First-principles data

crystal & space group & system & theory & density of states within about 0.2 eV of the Fermi level [states/eV per atom] \\
\hline
Ta2CN & Imm2 & (100) surface, 6.0 Å film & PW91 & 0.623 \\